First-principles data

HSE06 gives chalcopyrite BeGeP₂ a computed minimum direct energy gap of 1.93 eV.

HSE06 predicts that Pb₃SeS₂ [I4/mmm] has a computed minimum direct energy gap of 0.80 eV.

HSE06 gives GeAsTe₃ [R3̄] a computed minimum direct energy gap of 1.74 eV, a ρ_calc of 4.73 g cm⁻³ and an energy above the convex hull of competing phases of 24 meV per atom.

In experiments on Nb2O5 (orthorhombic, Pbam), the band gap is 3.5 eV. In experiments on Nb2O5 (phase not stated), the band gap is 3.4 eV (n-type) and the density is 4.47 g/cm³ (given as specific gravity). HSE06 predicts that Nb₂O₅ [C2/m] has a computed minimum direct energy gap of 4.29 eV, a computed E_gap with SO coupling of 4.14 eV, a ρ_calc of 3.55 g cm⁻³ and an energy above the convex hull of competing phases of 84 meV per atom.

HSE06 predicts that LiBiS₂ [R3̄m] has a computed minimum direct energy gap of 2.02 eV and a computed E_gap with SO coupling of 1.28 eV.

HSE06 gives LaYN₂ [R3̄m] a computed minimum direct energy gap of 1.10 eV, a ρ_calc of 6.46 g cm⁻³ and an energy above the convex hull of competing phases of 51 meV per atom.

r²SCAN+rVV10 predicts that Ba₄SbPO [I4mm] has a computed minimum direct energy gap of 0.91 eV.

HSE06 gives CaHfNi₂Sb₂ [I4̄2d] a computed minimum direct energy gap of 0.51 eV.